Computed values

1. unsupported defect-free monolayer hexagonal BN carrying a single chlorine atom: transition-state theory on RPBE-D3(0) on r2SCAN+rVV10 geometries (remark: not checked against measurements; bonds of the sheet break open; the atom probably desorbs more easily than it passes; rough, by a factor of ten or more; no tunnelling) lg(k_cross/s⁻¹) for the barrier through the sheet (from the landing site, 25 °C) -134.6, lg(k_cross/s⁻¹) for the barrier through the sheet (from the landing site, 400 °C) -53.4
2. single N2 molecule on a suspended graphene membrane with one hydrogen-passivated pore (ten atoms of two fused rings removed, 8 edge sites, one H per site): transition-state theory on RPBE-D3(0) on r2SCAN+rVV10 geometries (remark: not checked against measurements; rough, by a factor of ten or more; no tunnelling) log₁₀ of the per-pore translocation rate in s⁻¹ from gas at 25 °C and 1 bar 5.8, log₁₀ of the per-pore translocation rate in s⁻¹ from gas at 400 °C and 1 bar 6.2
3. one Ar atom on free-standing graphene with a ten-atom hole (two fused rings) whose 8 rim atoms each carry one H: transition-state theory on rev-vdW-DF2 on r2SCAN+rVV10 geometries (remark: not checked against measurements; rough, by a factor of ten or more; no tunnelling) log₁₀ of the per-pore translocation rate in s⁻¹ from gas at 25 °C and 1 bar 2.6, log₁₀ of the per-pore translocation rate in s⁻¹ from gas at 400 °C and 1 bar 4.8
4. one Ne atom on free-standing monolayer h-BN with a four-atom hole (one N and its three neighbours) whose 6 rim atoms are replaced by O: transition-state theory on RPBE-D3(0) on r2SCAN+rVV10 geometries (remark: not checked against measurements; rough, by a factor of ten or more; no tunnelling) log₁₀ of the per-pore translocation rate in s⁻¹ from gas at 25 °C and 1 bar -0.7, log₁₀ of the per-pore translocation rate in s⁻¹ from gas at 400 °C and 1 bar 3.4
5. one He atom on free-standing monolayer h-BN with a six-atom hole (one ring) whose 6 rim atoms each carry one H: transition-state theory on RPBE-D3(0) on r2SCAN+rVV10 geometries (remark: not checked against measurements; rough, by a factor of ten or more; no tunnelling) log₁₀ of the per-pore translocation rate in s⁻¹ from gas at 25 °C and 1 bar 1.1, log₁₀ of the per-pore translocation rate in s⁻¹ from gas at 400 °C and 1 bar 4.4
6. one Ar atom on free-standing monolayer h-BN with a four-atom hole (one N and its three neighbours) whose 6 rim atoms each carry one H: transition-state theory on r2SCAN+rVV10 (remark: not checked against measurements; rough, by a factor of ten or more; no tunnelling) log₁₀ of the per-pore translocation rate in s⁻¹ from gas at 25 °C and 1 bar -22.8, log10 of the permeation rate prefactor (s⁻¹ per pore, from the gas phase at 1 bar, 25 °C) 5.6, log₁₀ of the per-pore translocation rate in s⁻¹ from gas at 400 °C and 1 bar -6.7, log10 of the permeation rate prefactor (s⁻¹ per pore, from the gas phase at 1 bar, 400 °C) 5.8
7. one He atom on free-standing graphene with a ten-atom hole (two fused rings) whose 8 rim atoms each carry one H: transition-state theory on rev-vdW-DF2 on r2SCAN+rVV10 geometries (remark: not checked against measurements; rough, by a factor of ten or more; no tunnelling) log₁₀ of the per-pore translocation rate in s⁻¹ from gas at 25 °C and 1 bar 5.9, log₁₀ of the per-pore translocation rate in s⁻¹ from gas at 400 °C and 1 bar 6.9
8. one H2O molecule on a suspended pristine bilayer of hexagonal SiO2: transition-state theory on HSE06-D3(BJ) on r2SCAN+rVV10 geometries (remark: not checked against measurements; rough, by a factor of ten or more; no tunnelling) log₁₀ of the per-pore translocation rate in s⁻¹ from gas at 25 °C and 1 bar -0.8, log₁₀ of the per-pore translocation rate in s⁻¹ from gas at 400 °C and 1 bar 2.4
9. one molecule of HCl on a suspended monolayer h-BN membrane lacking one nitrogen atom and the three atoms bonded to it (all 6 pore-rim atoms replaced by oxygen): transition-state theory on r2SCAN+rVV10 (remark: not checked against measurements; rough, by a factor of ten or more; no tunnelling) log₁₀ of the per-pore translocation rate in s⁻¹ from gas at 25 °C and 1 bar -23.1, log10 of the permeation rate prefactor (s⁻¹ per pore, from the gas phase at 1 bar, 25 °C) 3.8, log₁₀ of the per-pore translocation rate in s⁻¹ from gas at 400 °C and 1 bar -7.5, log10 of the permeation rate prefactor (s⁻¹ per pore, from the gas phase at 1 bar, 400 °C) 4.4
10. lone Se atom on a substrate-free pristine SiO2 bilayer with a hexagonal lattice: transition-state theory on r2SCAN+rVV10 (remark: not checked against measurements; the atom probably desorbs more easily than it passes; rough, by a factor of ten or more; no tunnelling) lg(k_cross/s⁻¹) for the barrier through the sheet (from the landing site, 25 °C) -5.7, log10 of the prefactor for crossing the barrier through the sheet in s⁻¹ (from where it lands, 25 °C) 11.2, lg(k_cross/s⁻¹) for the barrier through the sheet (from the landing site, 400 °C) 3.7, log10 of the prefactor for crossing the barrier through the sheet in s⁻¹ (from where it lands, 400 °C) 11.2
11. one S atom on free-standing pristine monolayer h-BN: transition-state theory on RPBE-D3(0) on r2SCAN+rVV10 geometries (remark: not checked against measurements; bonds of the sheet break open; the atom probably desorbs more easily than it passes; rough, by a factor of ten or more; no tunnelling) lg(k_cross/s⁻¹) for the barrier through the sheet (from the landing site, 25 °C) -88.2, lg(k_cross/s⁻¹) for the barrier through the sheet (from the landing site, 400 °C) -32.4
12. system of one He atom and a single unsupported 1H-WS2 sheet without defects: transition-state theory on HSE06-D3(BJ) on r2SCAN+rVV10 geometries (remark: not checked against measurements; rough, by a factor of ten or more; no tunnelling) log₁₀ of the per-pore translocation rate in s⁻¹ from gas at 25 °C and 1 bar -95.5, log₁₀ of the per-pore translocation rate in s⁻¹ from gas at 400 °C and 1 bar -38.7
13. one Ne atom on free-standing graphene with a six-atom hole (one ring) whose 6 rim atoms each carry one H: transition-state theory on RPBE-D3(0) on r2SCAN+rVV10 geometries (remark: not checked against measurements; rough, by a factor of ten or more; no tunnelling) log₁₀ of the per-pore translocation rate in s⁻¹ from gas at 25 °C and 1 bar -7.1, log₁₀ of the per-pore translocation rate in s⁻¹ from gas at 400 °C and 1 bar 0.4
14. lone B atom on a substrate-free pristine SiO2 bilayer with a hexagonal lattice: transition-state theory on r2SCAN+rVV10 (remark: not checked against measurements; rough, by a factor of ten or more; no tunnelling) lg(k_cross/s⁻¹) for the barrier through the sheet (from the landing site, 25 °C) 9.0, log10 of the prefactor for crossing the barrier through the sheet in s⁻¹ (from where it lands, 25 °C) 12.4, lg(k_cross/s⁻¹) for the barrier through the sheet (from the landing site, 400 °C) 10.9, log10 of the prefactor for crossing the barrier through the sheet in s⁻¹ (from where it lands, 400 °C) 12.4
15. one Kr atom on free-standing graphene with a six-atom hole (one ring) whose 6 rim atoms each carry one H: transition-state theory on HSE06-D3(BJ) on r2SCAN+rVV10 geometries (remark: not checked against measurements; rough, by a factor of ten or more; no tunnelling) log₁₀ of the per-pore translocation rate in s⁻¹ from gas at 25 °C and 1 bar -46.2, log₁₀ of the per-pore translocation rate in s⁻¹ from gas at 400 °C and 1 bar -17.3
16. one Kr atom on free-standing monolayer h-BN with a four-atom hole (one N and its three neighbours) whose 6 rim atoms are replaced by O: transition-state theory on RPBE-D3(0) on r2SCAN+rVV10 geometries (remark: not checked against measurements; rough, by a factor of ten or more; no tunnelling) log₁₀ of the per-pore translocation rate in s⁻¹ from gas at 25 °C and 1 bar -33.5, log₁₀ of the per-pore translocation rate in s⁻¹ from gas at 400 °C and 1 bar -11.6
17. one O atom on free-standing pristine graphene: transition-state theory on RPBE-D3(0) on r2SCAN+rVV10 geometries (remark: not checked against measurements; bonds of the sheet break open; the atom probably desorbs more easily than it passes; rough, by a factor of ten or more; no tunnelling) lg(k_cross/s⁻¹) for the barrier through the sheet (from the landing site, 25 °C) -76.0, lg(k_cross/s⁻¹) for the barrier through the sheet (from the landing site, 400 °C) -26.5